First-principles data

* the gas-phase silylation Sc(Me-amd)Cp2 + SiH4 → Sc(Me-amd)(SiH3)Cp + CpH, Me-amd: N,N'-dimethylacetamidinate: ωB97X-D3(BJ) d(Sc–Si) of the new bond in the first product 2.71 Å, Mayer bond order of the new Sc-Si bond in the first product 0.84, Hirshfeld charge q(Sc) in the first product 0.43 e, d(H–C) of the new bond in the second product 1.11 Å, Mayer bond order of the new H-C bond in the second product 0.92